Simulation summary

Calculations on La2AlBr3 (space group P-3m1) with r²SCAN yield a computed band gap of 0.00 eV.
With a calculation of effective masses (r2SCAN on HSE06's structure, without spin-orbit coupling), we obtain for SiC (space group #58) a ⟨mh*⟩ of 1.14 m_0, a minimum eigenvalue of the hole effective-mass tensor of 0.71 m_0, a hole effective mass in the heaviest direction of 1.79 m_0, a density of states effective mass of holes mdh of 1.58 m_0, a splitting between the top two valence bands at the VBM of 0.02 eV and a smallest separation ΔE_min to the next band for near-edge hole states of 0.00 eV. Experimentally, SiC (alpha, wurtzite, P63mc) has a hole mass of 1 m_e (300 K).